copper (#225), cleavage along a (111) plane doped with Cd at Cu sites, cadmium sheet concentration 4.52/nm², equivalent to 1 in every 4 primitive planar cells, neutral supercell, split at an interlayer distance of 2.06 Å; r2SCAN (remark: not checked against measurements); change in the rigid work of separation per Cd atom (from the pure crystal's) -0.66 eV; peak traction (in rigid separation) 18.9 GPa; relative change in the peak traction (from the pure crystal's) -15.0 %
aluminum (#225), cleavage along a (111) plane doped with Cd at Al sites, cadmium sheet concentration 3.63/nm², equivalent to 1 in every 4 primitive planar cells, neutral supercell, split at an interlayer distance of 2.30 Å; r2SCAN+rVV10 on r2SCAN geometries (remark: not checked against measurements); change in the rigid work of separation per Cd atom (from the pure crystal's) -0.48 eV; peak traction (in rigid separation, estimated at r2SCAN's peak opening) 11.7 GPa; relative change in the peak traction (from the pure crystal's, estimated at r2SCAN's peak opening) -16.7 %